Calculated properties

With DFT (r2SCAN), we obtain for Na2CsNbO4 [No. 121] ((001)-plane biaxial strain: -2%) a mean atomic volume of 17.6 Å^3/atom.

Calculations on ScCu2Ga4 [R-3m] with SevenNet-0 (machine-learned potential) (remark: doubtful: it relaxed to a cell whose proportions differ from the given one's by over 8%) yield a Hill-averaged shear modulus G_H of 10.00 GPa, a polycrystalline Young's modulus (Hill) of 28.81 GPa, a second-order elastic constant C11 of 98.18 GPa, a second-order elastic constant C12 of 71.74 GPa, a second-order elastic constant C13 of 67.24 GPa and a second-order elastic constant C33 of 113.6 GPa.

Calculations on Ag2Ga3Al3 [R32] with DFT (r2SCAN) yield an electronic density of states near the Fermi level (within about 0.2 eV) of 0.307 states/eV per atom.

With DFT (PBEsol), we obtain for CsH2N [P1] a formation energy of -0.40 eV per atom. Experiment gives CsH2N (tetragonal, P4/nmm) a formation enthalpy of -119 kJ/mol, or -0.308 eV/atom.

With MACE-MPA-0 (machine-learned potential), we obtain for BaPd2Sn2 [No. 12] a lowest zone-center optical phonon frequency (negative if imaginary) of 57.91 1/cm.

With optB86b-vdW, we obtain for ZnSb [No. 2] an electronic density of states near the Fermi level (within about 0.2 eV) of 0.106 states/eV per atom.

Calculations on Sr2Au3Ga [No. 25] with SCAN+rVV10 yield a calculated electronic band gap of 0.00 eV.

With PET-OMAD-S (machine-learned potential), we obtain for LaYP2 [No. 123] a Hill-averaged shear modulus G_H of 36.57 GPa, a polycrystalline Young's modulus (Hill) of 94.01 GPa, a highest Gamma-point phonon wavenumber of the calculated cell of 244.2 1/cm, an energy of mixing ΔE_mix (reference states: LaP and YP, both in space group Fm-3m) of 48.55 meV/atom, a Poisson's ratio (Voigt–Reuss–Hill average) of 0.285 and a longitudinal wave speed c_L in a polycrystal of 4.987 km s⁻¹.

With PBEsol+DMFT, we obtain for pyrite FeS2 [Pa-3] a maximum PM-phase persistent d-shell moment of 0.024 μB and a largest instantaneous d-shell magnetic moment of 1.430 μB.

Calculations on Y2CS [No. 160] with GLLB-SC yield a m_e* of 0.35 mₑ.

Calculations on Sn2PbGeSe8 [No. 10] (shear strain of +1.5% between the [100] and [010] directions) with rVV10 yield a calculated electronic band gap of 0.00 eV.

Calculations on Y2ZnTiO6 [R-3] with SevenNet-0 (machine-learned potential) yield a mean atomic volume of 12.1 Å^3/atom.